Formula & Space group & Case & Theory & Work function φ [eV] \\
\hline
As1 Nb1(101) & I41md, No. 109 & a half-occupied layer of As termination above Nb & r2SCAN meta-GGA & 4.30 \\